DFT results

1. K$_{4}$Cd$_{2}$CS$_{2}$ in P4/mmm, at 1 GPa: DFT-r2SCAN cell volume per atom 25.8 A^3/atom